Task: estimate the r²SCAN+rVV10 result for a neutral v_Te center in LaAsTe [#62] (Te-rich).
Answer: formation energy of the unrelaxed defect 3.42 eV and variation of the total magnetic moment 0.0 μB